compound; system; functional; remark; result
adsorbate-free CoSi2(111) cut to expose an intact Si-Co-Si sandwich layer; I atom (bonded to Si, and to Co of the surface) of intact adsorbed SiI4, 0.91 nm⁻² coverage; RPBE ΔSCF on r²SCAN+rVV10 geometries; "not checked against measurements; at best metastable, as a reacted form is lower"; core-level I 3d5/2 binding-energy shift (relative to I bonded to Si in gaseous SiI4, after adding the adsorbate-free surface's work function) -1.27 eV
Ir(111)-(2×2) with 0.25 ML of O in fcc sites; I atom (bonded to 3 Ir of the surface) of reacted TiI4 (split into I3Ti (on Ir and O) and I (on Ir)), 0.98 nm⁻² coverage; RPBE ΔSCF on r²SCAN+rVV10 geometries; "not checked against measurements; other products may be lower"; core-level I 3d5/2 binding-energy shift (relative to I bonded to Ti in gaseous titanium tetraiodide, after adding the adsorbate-free surface's work function) -0.82 eV
clean Co(0001) surface; I atom (bonded to Hf, and to 3 Co of the surface) of intact adsorbed HfI4, 1.19 nm⁻² coverage; RPBE ΔSCF on r²SCAN+rVV10 geometries; not checked against measurements; core-level I 3d5/2 binding-energy shift (relative to I bonded to Hf in gaseous HfI4, after adding the adsorbate-free surface's work function) -1.43 eV